Crystal & Space group & System & Functional & Result \\
\hline
Rb3AsTeSeS2 & Pnma & - & HSE06 & net magnetization 0.0 μB/atom \\
C$_{26}$H$_{26}$O$_{2}$N$_{10}$S$_{14}$ & P$\bar{1}$, triclinic & - & G0W0 from r2SCAN & calculated difference between the direct and fundamental G0W0 band gaps without excitonic effects 0.05 eV \\
As$_{2}$O$_{5}$ & C2/c, monoclinic & - & HSE06 & calculated band gap 3.9 eV \\
TlCu3Ti2S5 & P21/m & - & PBEsol & atomic volume 17 Å3/atom \\
Zn2HfO4 & R-3m & - & r2SCAN & E$_{f}$ -2.4 eV/atom \\
BiFeInTe4 & Pc & - & r2SCAN+rVV10 & ρ 6.54 g/cm³; E$_{hull}$ (compound itself excluded from the hull) 37 meV/atom; cohesive energy E$_{c}$ 3.11 eV/atom \\
BeTl$_{2}$GeSb$_{4}$ & I$\bar{4}$, tetragonal & - & r2SCAN & G 26 GPa; Young's modulus E 66 GPa \\
Sr$_{6}$(O$_{2}$)$_{7}$ & P$\bar{1}$, triclinic & - & r2SCAN & maximum local moment m$_{max}$ 0.27 μB; saturation magnetic polarisation J$_{s}$ 0.00 T; E(lowest non-FM order) − E(FM) -6 meV per magnetic atom \\
SiBCP & R3m & temperature: 300 & r2SCAN & lattice contribution to the c-axis thermal conductivity at room temperature from Boltzmann transport theory at the r2SCAN level 286.10 W/(m·K) \\
Ni$_{7}$B & P4/mbm, tetragonal & - & r2SCAN & atomic volume 10 Å3/atom \\
FeMnBO4 & Pnma, No. 62 & - & r2SCAN+U & B$_{0}$ 159 GPa \\
RbTiCdAs$_{2}$ & Pmmn, orthorhombic & - & r2SCAN & atomic volume 28 Å3/atom \\
LuFe$_{2}$GeC & Cmcm, orthorhombic & - & r2SCAN & maximum local moment m$_{max}$ 1.90 μB; saturation magnetic polarisation J$_{s}$ 0.00 T; unsigned degree of spin polarisation at E$_{F}$ 0.00 %; E(lowest non-FM order) − E(FM) -165 meV per magnetic atom \\
Rb$_{2}$HgP & R$\bar{3}$m, rhombohedral & (10$\bar{1}$1) surface & r2SCAN & ionization potential (IP) 2.5 eV \\
Cs$_{4}$SnGe$_{8}$ & Pmn2$_{1}$, orthorhombic & - & r2SCAN & ρ 4.16 g/cm³; E$_{hull}$ (compound itself excluded from the hull) 5 meV/atom; cohesive energy E$_{c}$ 3.06 eV/atom \\
Mn$_{5}$Ir$_{3}$Pd$_{4}$ & P4/mmm, tetragonal & - & r2SCAN & calculated band gap 0.0 eV \\
Bi2RuO7 & P21 & - & r2SCAN+rVV10 & ρ 7.20 g/cm³; E$_{hull}$ (compound itself excluded from the hull) 60 meV/atom; cohesive energy E$_{c}$ 4.23 eV/atom \\
SrLa$_{2}$Te$_{4}$ & I$\bar{4}$2d, tetragonal & (321) surface & r2SCAN & surface energy 0.5 J m-2 \\
Ir2PdGe & P21/m & - & r2SCAN & ρ 15.99 g/cm³; E$_{hull}$ (compound itself excluded from the hull) 84 meV/atom; cohesive energy E$_{c}$ 5.75 eV/atom; density of states at the Fermi energy 0.52 per eV per atom \\
Ga$_{3}$Br$_{5}$ & C2/m, monoclinic & - & r2SCAN+rVV10 & atomic volume 31 Å3/atom \\
Cu2HfO3 & C2 & - & PET-MAD, harmonic, on a structure that the potential relaxed and DFT didn't & minimum optical mode frequency at Γ from a machine-learning force field (MLFF, imaginary modes negative) 14 cm-1; highest Γ-point phonon frequency without LO-TO splitting (machine-learning potential) 759 cm-1; lowest vibrational wavenumber among modes that double the unit cell (machine-learned force field, negative when imaginary) -49 cm-1; imaginary soft-mode frequency from an ML potential (most negative value, 0 if none) -49 cm-1; maximum phonon frequency (machine-learning potential) 771 cm-1 \\
Ga$_{6}$B & Pm$\bar{3}$m, cubic & - & r2SCAN & atomic volume 18 Å3/atom \\
NbPtGe & Pnma, orthorhombic & - & r2SCAN & atomic volume 16 Å3/atom \\
Ag$_{2}$Zn$_{3}$SiAs$_{4}$ & Pmma, orthorhombic & - & r2SCAN+rVV10 & ρ 6.11 g/cm³; E$_{hull}$ (compound itself excluded from the hull) 71 meV/atom; cohesive energy E$_{c}$ 2.96 eV/atom; density of states at the Fermi energy 0.18 per eV per atom \\